SrO(100) on top of Sr₂PdO₃(101); r2SCAN+rVV10; work of separation W_sep: 0.870 J/m²; shortest interatomic distance across the interface: 2.43 angstrom; dipole potential step across the interface: 0.766 eV
KZnF₃(100)/Ba₂SnO₄(001) interface; r2SCAN+rVV10 with HSE06 band edges; VBO (KZnF₃ relative to Ba₂SnO₄): -2.01 eV; CBO (KZnF₃ relative to Ba₂SnO₄): -0.0511 eV
BaF₂(111) on top of LaSeF(0001); r2SCAN+rVV10; work of separation W_sep: 0.930 J/m²; shortest interatomic distance across the interface: 2.55 angstrom; dipole potential step across the interface: -3.11 eV
CsK₂LuNb₂O₈ (P3̄, trigonal); r²SCAN; strain ε of the best symmetry-retaining coincidence lattice with 4H-SiC(0001): 0.7 %; MCIA on 4H-SiC(0001) (mismatch ≤ 2%): 33 Å²; misfit strain for the best simple symmetry-preserving match to 4H-SiC(0001): 0.7 %; misfit strain for the best simple match to 4H-SiC(0001): 0.7 %
TiIr₃(111) on top of ZnF₂(101), fit 2; r2SCAN+rVV10; shortest interatomic distance across the interface: 1.96 angstrom; dipole potential step across the interface: -0.797 eV
NaCl(110) on top of CdO(100); r2SCAN+rVV10; work of separation W_sep: 0.585 J/m²; shortest interatomic distance across the interface: 2.38 angstrom; dipole potential step across the interface: 0.0430 eV
Sr₀.₅Pb₀.₅Sn₀.₇₅Ti₀.₂₅O₃/Ag₀.₅K₀.₅NbO₃ heterostructure on SrSnO₃(001); a dielectric-dependent hybrid+SOC; VBO (Sr0.5Pb0.5Sn0.75Ti0.25O3 relative to Ag0.5K0.5NbO3): 0.298 eV; calculated band gap Eg of Sr₀.₅Pb₀.₅Sn₀.₇₅Ti₀.₂₅O₃: 3.97 eV; calculated band gap Eg of Ag0.5K0.5NbO3: 2.70 eV
Zr₁₂O₁₃ (C2, monoclinic); r²SCAN; bulk modulus B0: 211 GPa
Ge₀.₇₅Si₀.₂₅/Ge₀.₀₉₃₇₅Si₀.₉₀₆₂₅ heterostructure on Si₀.₇₅Ge₀.₂₅(001); HSE06+SOC; CBO (Ge0.09375Si0.90625 relative to Ge0.75Si0.25): -0.356 eV; VBO (Ge0.75Si0.25 relative to Ge0.09375Si0.90625): 0.614 eV; calculated band gap Eg of Ge0.75Si0.25: 0.728 eV; calculated band gap Eg of Ge0.09375Si0.90625: 0.986 eV
NbW₉ (R3̄m, rhombohedral), (101̄4) surface; r²SCAN; surface energy per unit area: 3.79 J/m²
Rh(111) deposited on ZnO(112̄0); r2SCAN+rVV10; interfacial separation: 2.08 angstrom
Mo₂Ni₃P (R3̄m, rhombohedral), pair: Ni P; PET-OMATPES, in a cluster expansion on structures that the potential relaxed and DFT didn't; order–disorder transition temperature from an MLIP-based cluster expansion: 1600 K; temperature for complete loss of chemical long-range order from an MLIP cluster expansion (CE): 1790 K; proportion of antisites at 1000 K predicted by a cluster expansion of machine learning interatomic potential energies: 0.1 %; chemical ordering energy from a cluster expansion fitted to a machine-learning potential: 107 meV atom⁻¹